DFT results

1. Sn3Si7C2 [P3m1, #156], at 6 GPa: GGA-PBE density of states within about 0.4 eV of the Fermi energy 0.204 states/eV per atom
2. CsFe2SiAs [I4mm], spins alternating (110) planes: GGA-PBEsol (remark: doubtful) density of states within about 0.4 eV of the Fermi energy 1.053 states/eV per atom, largest on-site spin moment 0.581 μB, ΔE relative to the FM-initialized calculation 78.82 meV per Fe atom
3. WMoN2 [P3m1, #156]: WC density of states within about 0.4 eV of the Fermi energy 0.556 states/eV per atom
4. rock-salt HgTe [Fm-3m], started as P3121: rSCAN (remark: doubtful: the cell's symmetry or starting geometry may have kept it from a lower structure) density of states within about 0.4 eV of the Fermi energy 0.527 states/eV per atom
5. MoWV2Te8 [P-6m2, #187]: rev-vdW-DF2 density of states within about 0.4 eV of the Fermi energy 0.368 states/eV per atom, spin polarisation in the vicinity of the Fermi level -17.85 %, largest on-site spin moment 0.849 μB
6. MoWNb2S8 [Pmm2, #25]: LDA (remark: doubtful) density of states within about 0.4 eV of the Fermi energy 0.443 states/eV per atom
7. NiAs-type chromium(II) telluride, (0001)-layered antiferromagnetic order: GGA-PBEsol (remark: doubtful) density of states within about 0.4 eV of the Fermi energy 0.972 states/eV per atom
8. Cu7Ag2Pd3 [P-4m2, #115]: WC (remark: doubtful) density of states within about 0.4 eV of the Fermi energy 0.345 states/eV per atom
9. InB7P8 [Pmm2, #25], at 6 GPa: PBE+D3(BJ) density of states within about 0.4 eV of the Fermi energy 0.115 states/eV per atom
10. Ge2Si5C5 [Cm, #8], at 3 GPa: GFN1-xTB (tight binding) density of states within about 0.4 eV of the Fermi energy 0.153 states/eV per atom
11. NiPdGeSi [Pm, #6], at 6 GPa: GGA-PBEsol density of states within about 0.4 eV of the Fermi energy 0.268 states/eV per atom
12. AlBP2 [C2/m], -1% uniaxial strain along [010]: LDA density of states within about 0.4 eV of the Fermi energy 0.089 states/eV per atom